Computed values

Within r²SCAN+rVV10, orthorhombic F7 N2 Pu2 (Cmmm) is found to have a shortest N–N distance of 1.10 Å and a shortest Pu–F distance of 2.26 Å.

An In antisite on the Cu site (InCu) in tetragonal CuInTe<sub>2</sub> (copper indium telluride) (I-42d) was studied in DD-RSH-CAM (remark: further charges may be stable), where its (+2/0) transition level above the valence band equals 0.96 eV and its (+2/0) transition level below the conduction band equals 0.38 eV.

Electrons in β-K2Te2 (P63/mmc) was studied in r²SCAN + spin-orbit coupling (remark: The undoped crystal's own electrons and holes change the coefficient by 10 μV/K or more up to 10¹⁸ per cm³ at 900 K, and the second set's often at heavier doping and lower temperature too. Those values hang on the gap, and on giving electrons and holes the same relaxation time. r2SCAN usually makes a gap too narrow. HSE06 gives these bands a gap of 1.19 eV), where its highest power factor normalised by the relaxation time at 600 K with a Seebeck coefficient of magnitude no less than 100 microvolts per K equals 7.5 ×10¹⁰ W/(m K² s) and its highest power factor normalised by the relaxation time at 900 K with a Seebeck coefficient of magnitude no less than 100 microvolts per K equals 20 ×10¹⁰ W/(m K² s).

Within r²SCAN + spin-orbit coupling, olivine-type Mn2SiS4 (Pnma) is found to have a magnetocrystalline anisotropy coefficient of 0.028 MJ/m³ and a MCA energy of 0.012 meV per magnetic atom.

Within r2SCAN, recoil-free γ-ray resonance absorption by iridium-193 in orthorhombic Cu1 Ir1 Zr4 (Cmmm) is found to have a quadrupolar splitting for Ir of -1.30 mm/s, an Ir-site V<sub>zz</sub> of -7.76 ×10²¹ V/m² and a η of the EFG at Ir of 0.72.

Within r2SCAN, orthorhombic Al1 O1 Y3 (Cmcm) is found to have a product of resistivity and electron mean free path along the least favourable axis of 237 ×10⁻¹⁶ Ω m².

Holes in the valence band of monoclinic RbPO<sub>3</sub> (rubidium metaphosphate) (P2<sub>1</sub>/c) was studied in HSE06 + spin-orbit coupling (remark: The holes are so heavy that they may hop rather than move in bands, which the calculation assumes), where its maximum PF/τ at 300 K equals 5.7 ×10¹⁰ W/(m K² s).

orthorhombic Au1 Ba1 Ge2 (Cmcm) was studied in r2SCAN, where its Au-site V<sub>zz</sub> equals 42.8 ×10²¹ V/m² and its η of the EFG at Au equals 0.54.

Within r2SCAN, a neutral Sc vacancy in Sc2Ti2GeSi (P4mm) (site 1a at 0 0 0, Sc-rich) (remark: ends as Ti on Sc's site beside a vacancy of Ti) is found to have a defect formation enthalpy ΔH<sub>f</sub> of 2.9 eV.

K6I2Br3 (C2/m) was studied in HSE06, where its calculated bandgap energy equals 0.6 eV.

A substitutional Y impurity at the Ba site (YBa) in monoclinic Ba2 La1 O6 Ta1 (P2<sub>1</sub>/c) (in the growth that favours it most) was studied in r²SCAN with HSE06 band edges (remark: further charges may be stable), where its E<sub>f</sub>(q = +1, E<sub>F</sub> = E<sub>VBM</sub>) equals -1.83 eV, its E<sub>f</sub>(q = 0, E<sub>F</sub> = E<sub>VBM</sub>) equals 2.89 eV and its E<sub>f</sub>(q = -1, E<sub>F</sub> = E<sub>VBM</sub>) equals 8.36 eV.

Within r²SCAN + spin-orbit coupling, Sc2Co2Sn (Cmmm) is found to have an orbital contribution to the Sc magnetic moment with spins oriented along the c axis of -0.007 Bohr magnetons.

orthorhombic ordered Mg<sub>0.5</sub>Zn<sub>1.5</sub>Ir (Cmmm) was studied in r2SCAN, where its magnitude of the Ir quadrupole coupling constant equals 186 MHz and its highest-frequency Ir NQR line equals 95.1 MHz.

N on O's site next to a vacancy of Al in rhombohedral LaAlO3 (R-3c) was studied in HSE06 (remark: N_O–v_Al(+5) may not be converged; the host may rearrange around v_Al(+2); a lower state of v_Al(+2) may be missing), where its pairing energy for p-type limit, E<sub>F</sub> = E<sub>v</sub> (> 0 is attractive) equals 6.68 eV.

Within r²SCAN + spin-orbit coupling, trigonal Ce1 Cr1 O6 Sb1 (P-31c) is found to have a magnetocrystalline anisotropy coefficient of 0.014 MJ/m³ and a MCA energy of 0.0096 meV per magnetic atom.

Sr4FeOsO8 (Cmmm) was studied in r²SCAN+U, where its Os-site V<sub>zz</sub> equals 6.29 ×10²¹ V/m², its η of the EFG at Os equals 0.12, its magnitude of the Os quadrupole coupling constant equals 131 MHz and its highest-frequency Os NQR line equals 65.6 MHz.

monoclinic K2 Li2 S4 U1 (C2/m) was studied in r2SCAN, where its K-site V<sub>zz</sub> equals -0.63 ×10²¹ V/m², its η of the EFG at K equals 0.31, its magnitude of the K quadrupole coupling constant equals 0.922 MHz, its highest-frequency K NQR line equals 0.468 MHz, its Li-site V<sub>zz</sub> equals -0.037 ×10²¹ V/m² and its η of the EFG at Li equals 0.55.

Within HSE06 + spin-orbit coupling, holes in Ca4TiN4 (P-1) is found to have a maximum PF/τ at 600 K of 17 ×10¹⁰ W/(m K² s) and a maximum PF/τ at 900 K of 22 ×10¹⁰ W/(m K² s).

Holes in the valence band of orthorhombic Ba3 Li4 Sb4 (Immm) was studied in HSE06 + spin-orbit coupling, where its S (600 K, doping 1e+18 cm⁻³) equals -1 μV/K.

A substitutional Nb impurity at the Si site (NbSi) in monoclinic Ba1 O8 P2 Si1 (C2/m) (in the growth that favours it most) was studied in r²SCAN with HSE06 band edges, where its E<sub>f</sub>(q = +1, E<sub>F</sub> = E<sub>VBM</sub>) equals -2.68 eV, its E<sub>f</sub>(q = 0, E<sub>F</sub> = E<sub>VBM</sub>) equals 0.98 eV, its E<sub>f</sub>(q = -1, E<sub>F</sub> = E<sub>VBM</sub>) equals 6.36 eV, its E<sub>f</sub>(q = -2, E<sub>F</sub> = E<sub>VBM</sub>) equals 12.56 eV and its E<sub>f</sub>(q = -3, E<sub>F</sub> = E<sub>VBM</sub>) equals 19.43 eV.

Within r2SCAN, tetragonal Al5 Au1 Co4 (P4/mmm) is found to have an Au-site V<sub>zz</sub> of 5.00 ×10²¹ V/m², a η of the EFG at Au of 0.65, a magnitude of the Au quadrupole coupling constant of 66.1 MHz and a highest-frequency Au NQR line of 35.3 MHz.

Within r2SCAN, rhombohedral Au2 La3 Pd7 (R-3m) is found to have an Au-site V<sub>zz</sub> of -28.0 ×10²¹ V/m², a η of the EFG at Au of 0.00, a magnitude of the Au quadrupole coupling constant of 370 MHz and a highest-frequency Au NQR line of 185 MHz.

MgF<sub>2</sub> (100)/cubic C (110) was studied in r²SCAN+rVV10, where its work of separation equals 0.23 J m-2 and its interface dipole potential equals 0.13 eV.

orthorhombic Au1 Ba1 Ga2 Sn1 (Imm2) was studied in r2SCAN, where its Au-site V<sub>zz</sub> equals 7.41 ×10²¹ V/m² and its η of the EFG at Au equals 0.89.

Within r2SCAN, hexagonal Ca1 Ga2 Ir3 (P6/mmm) is found to have an Ir-site V<sub>zz</sub> of -16.3 ×10²¹ V/m² and a η of the EFG at Ir of 0.33.

Within HSE06 + spin-orbit coupling, the Al<sub>0.5625</sub>In<sub>0.4375</sub>P/GaP<sub>0.25</sub>As<sub>0.75</sub> heterojunction, pseudomorphic on GaAs(001) is found to have a CBO (second layer relative to the first layer) of -0.019 eV.

Within r²SCAN + spin-orbit coupling, tetragonal Ba<sub>2</sub>Fe<sub>2</sub>O<sub>5</sub> (dibarium ferrite) (P4/mmm) is found to have a magnetocrystalline anisotropy coefficient of -0.54 MJ/m³ and a MCA energy of -0.22 meV per magnetic atom.

Within r2SCAN, VRuRhGe (I-4m2) is found to have a paramagnetic Curie temperature θ<sub>p</sub> of 24 K.

Within DD-RSH-CAM, a substitutional Li impurity at the Ca site (LiCa) in monoclinic As1 Ca6 P1 Sb2 (P2<sub>1</sub>/c) (site 4e at 0.37 0.05 0.25) (remark: further charges may be stable) is found to have a (0/-1) acceptor level above the valence band of 0.31 eV and a (0/-1) acceptor level below the conduction band of 1.57 eV.

Pd3PtAu (P21/c) was studied in r2SCAN, where its Pt-site V<sub>zz</sub> equals -1.11 ×10²¹ V/m², its η of the EFG at Pt equals 0.59, its Au-site V<sub>zz</sub> equals -1.10 ×10²¹ V/m², its η of the EFG at Au equals 0.60, its magnitude of the Au quadrupole coupling constant equals 14.5 MHz and its highest-frequency Au NQR line equals 7.68 MHz.

Within r²SCAN+rVV10, monoclinic As1 In3 S3 (Cm) is found to have an rms displacement of In along the a axis at 298 K of 0.129 Å, a b-axis RMS displacement of In at 298 K of 0.125 Å, an rms displacement of In along c at 298 K of 0.132 Å, an rms displacement of As along the a axis at 298 K of 0.113 Å, a b-axis RMS displacement of As at 298 K of 0.126 Å and an rms displacement of As along c at 298 K of 0.117 Å.

Immm K2PtS2(011) on Fm-3m PbS(100) was studied in r²SCAN+rVV10 with HSE06 band edges (remark: this method missed its lab check), where its CBO (film relative to the substrate) equals 1.80 eV.